With DFT-r2SCAN, we obtain for H interstitial in amorphous In-Ga-Mg-O (In:Ga:Mg = 1:1:1) (structure 5, 154 atoms per cell, EF = EC, μ = ½E(H2)) (remark: a learned potential made the glass; not checked against measurements) a formation energy at the most stable site in charge state +1 of -1.24 eV, a formation energy E_f at the most favorable site for charge -1, with the -1 state restricted to the hydride of 0.63 eV and a defect formation energy at the lowest-energy site (q = -1, OH beside two trapped electrons) of 0.10 eV. Calculations on a nearest-neighbor V(B)–Si(B) pair in hexagonal BN (defect charge 0, lattice constants taken from experiment) with DFT-r2SCAN (remark: such values missed their lab check, which had only other elements) yield an initial-state chemical shift of the boron 1s binding energy for one atom 2.2 Å from the centre of the defect, referenced to the perfect lattice of -0.69 eV, an initial-state chemical shift of the boron 1s binding energy for one atom 2.3 Å from the centre of the defect, referenced to the perfect lattice of -0.32 eV, an initial-state chemical shift of the boron 1s binding energy for one atom 3.0 Å from the centre of the defect, referenced to the perfect lattice of 0.45 eV, an initial-state chemical shift of the boron 1s binding energy for one atom 3.3 Å from the centre of the defect, referenced to the perfect lattice of -0.14 eV, a B 1s binding energy shift from the defect-free crystal in the initial-state approximation, for one atom 3.4 Å from the defect centre (lower value of 2 site types at this distance) of 0.33 eV and a B 1s BE shift vs. defect-free bulk in the initial-state approximation (single atom 3.4 Å from the defect centre, higher-valued of 2 environments at this distance) of 0.39 eV. With a collision-limit estimate on PBE0-D3(BJ), we obtain for the gas-phase reaction GaF3(py) → GaF3 + pyridine (py: pyridine) (remark: not checked against measurements) a log10 of the upper limit to the high-pressure-limit rate constant (s⁻¹) at 200 °C of -0.2. Calculations on the Ca(Al) defect in AlN (charge +1, spin 1, about Cs symmetry, nucleus: N with 4 Al at 1.86 to 1.91 Å, 2.8 Å from the atom with the most spin, mean of 2 alike) with r2SCAN on HSE06 geometries (remark: in a test radical the isotropic part was over 25% off the all-electron value) yield an isotropic hyperfine parameter A_iso of ¹⁴N of 2.62 MHz and an axial part b of the ¹⁴N hyperfine interaction (A∥ = a_iso + 2b) of 1.89 MHz.